Calculated properties

the gas-phase reaction BH2Br → BBr + H2
functional: r²SCAN-D4//PBE0-D3(BJ)
remark: not checked against measurements
ΔHr(T = 298 K): 287.8 kJ/mol

interstitial O in a stack of amorphous Al2O3 between Mo(110) electrodes with 6.2 more O per nm², 3.3 Å inside the electrode from interface 1, 8.9×10¹³ per cm²
functional: DFT (PBEsol)
remark: one site in one model
Bader effective charge of the O atom (negative = electrons gained): -1.25 e